monoclinic ZrHf2S6 (C2/m) / PBE+D3(BJ) / mean atomic volume: 21.6 Å3/atom
orthorhombic La2Se2HI (Pmm2), +1% biaxial strain in the (100) plane / HSE06@PBE / calculated band gap: 1.01 eV
cubic Ni2Th (Fd-3m), on the lattice of ThIr2 / LDA / N(E) within ~0.2 eV of E_F: 1.323 states/eV per atom / largest on-site spin moment: 0.000 μ_B
tetragonal TiAlPbLaO6 (P4_2/mmc), -1% biaxial strain in the (001) plane / mBJ / calculated band gap: 2.53 eV
cubic MoTi (Pm-3m) / r2SCAN (remark: doubtful: it includes the strain energy of another functional's geometry) / formation energy: 0.02 eV/atom
rhombohedral CoTiCl6 (R3) / LDA / magnetic moment: 0.38 μB per atom
orthorhombic BaSrTi2O6 (BST50) (Amm2), -1.5% uniaxial strain along [001] / PBEsol / energy relative to the unstrained structure: 2.083 meV/atom / uniaxial stress (tension positive): -3.444 GPa
rhombohedral Zn5S3Te2 (R3m) / LDA (remark: without LO-TO splitting) / highest-frequency Γ mode without LO–TO splitting: 341 1/cm